{"compound": "orthorhombic Co2Si", "space_group": "Pnma", "system": "randomly located silicon vacancy defects (V_Si), starting from ferromagnetic order, with defects on 36% of silicon positions, or 12.0 out of 100 sites in the crystal", "method": "DFT-PBEsol", "remark": "any ferromagnetism of this host is weak, and may not be real; the lattice partly rebuilt itself on relaxing; a cell changed shape, which a film might not allow; not fully relaxed", "mean absolute value of the on-site magnetic moments m_i [μ_B]": 0.74, "largest local magnetic moment magnitude [μ_B]": 1.76}
{"compound": "cubic Ni3Al", "space_group": "Pm-3m", "system": "site-exchange disorder, long-range order parameter S = 0.00 (S = 1 fully ordered, S = 0 fully random), ferromagnetic starting moments", "method": "r²SCAN on PBEsol geometries", "remark": "any ferromagnetism of this host is weak, and may not be real; this functional tends to overestimate metals' moments", "mean absolute value of the on-site magnetic moments m_i [μ_B]": 0.21, "largest local magnetic moment magnitude [μ_B]": 0.71}